Simulation summary

crystal; symmetry; system; method; electron affinity χ [eV]
Ag₂Bi₂Al₂S₃Cl₈; No. 190; (0001) surface, top layer Cl, then Al, from the bulk band edges; HSE; 4.58